Computed values

copper tungsten oxide Cu2WO4 (P-1) / r2SCAN / ΔEf: -1.5 eV atom⁻¹
SrPoSe3 (Pnma) / vdW-DF-cx / ΔEf: -0.8 eV atom⁻¹
CdZnInOF5 (Cmmm) / r2SCAN+rVV10 / V/N: 13 Å^3/atom
magnesium nickel oxide Mg3Ni4O8 (R-3m), temperature: 300 / Boltzmann equation in r2SCAN+U (remark: without scattering by spins) / r2SCAN+U direction-averaged lattice thermal conductivity κL at room temperature: 14.5 W/mK / lowest directional κL at room temperature (r2SCAN+U, phonon BTE): 14.11 W/mK / r2SCAN+U Boltzmann-transport phonon thermal conductivity anisotropy factor (highest/lowest direction) at room temperature: 1.04
2H-SiC, temperature: 300 / r2SCAN / lattice thermal conductivity along the c axis at room temperature (BTE, r2SCAN): 425.43 W/mK; vs lab value: SiC (4H, P63mc): thermal conductivity 345 W/(m K) (single crystal, along c, 300 K, semi-insulating)
CsGa2Al2Sb3Te2 (P-4m2) / r2SCAN+rVV10 / bulk modulus B: 40 GPa
cesium tin fluoride Cs2SnF6 (P-3m1) / G0W0 with spin-orbit coupling / calculated band gap: 10.4 eV
(10-10)-oriented wurtzite LiF surface / r2SCAN / IP: 8.2 eV; vs lab value: LiF (Fm-3m): ionisation energy 12 eV (approximate value, top of F 2p valence band)
chalcopyrite CuBSe2 / HSEsol / calculated minimum direct energy gap: 2.26 eV / calculated Eg^SOC: 2.22 eV / ρ: 5.84 g/cm^3 / energy relative to the most stable decomposition products: -30 meV atom⁻¹
Ga3P2Se (P-3m1) / r2SCAN+rVV10 / ρ: 4.46 g/cm^3 / energy relative to the most stable decomposition products: 42 meV atom⁻¹ / cohesion energy: 3.67 eV atom⁻¹
lanthanum iridium beryllium boride La3IrBe3B2 (P-62m) / r2SCAN / maximum local moment m_max: 0.12 Bohr magnetons / saturation magnetization: 0.10 T / magnitude of the spin polarization at the Fermi level: 28 %
Zn2GeP2Se (I-4m2) / r2SCAN / V/N: 21 Å^3/atom
(1-10)-oriented Zn(OH)2·H2O surface (P1) / r2SCAN / surface energy σ: 0.4 J m-2
MgZnSc3SbS8 (R3m) / HSE06 / calculated minimum direct energy gap: 1.98 eV / ρ: 3.27 g/cm^3 / energy relative to the most stable decomposition products: 36 meV atom⁻¹
LiInSeS (P3m1) / r2SCAN / modulus of elasticity in shear: 22 GPa / Young's modulus: 57 GPa
strontium mercury titanium oxide SrHg3Ti4O12 (Im-3) / r2SCAN (remark: with spin-orbit coupling) / energy relative to the most stable decomposition products: 47 meV atom⁻¹
(010)-oriented intermetallic BaAg9 surface (C2/m) / PBEsol / work function: 4.0 eV
MgCdInAsSe2 (P6_3mc) / r2SCAN / bulk modulus B: 52 GPa
K4BaCu2O4 (P41212), no spin / r2SCAN+U / V/N: 21 Å^3/atom
intermetallic Li2PdZn (Fm-3m) / r2SCAN / calculated band gap: 0.0 eV
manganese titanium oxide MnTi2O5 (Cc) / r2SCAN+U / ΔEf: -3.0 eV atom⁻¹
cesium zinc indium arsenide CsZnInAs2 (Cccm) / HSE06+D3 / total magnetic moment per atom: 0.0 μ_B/atom
ZnSe (P4/nmm), carriers: both / PBEsol, with HSE06's band energies / μh (best axis, full matrix elements): 41 cm²/(V s) / in-plane hole mobility (ab plane of a tetragonal, trigonal or hexagonal crystal): 41 cm²/(V s) / μh along c (tetragonal, trigonal or hexagonal): 33 cm²/(V s) / μ(m*_DOS/m0)^(3/2) for holes: 22 cm²/(V s) / momentum relaxation time τm for holes: 18 fs / p-type Seebeck coefficient magnitude predicted by that model for 10¹⁸ carriers/cm³: 450 uV/K
CaNbO2F (Pbcm) / r2SCAN / ΔEf: -3.3 eV atom⁻¹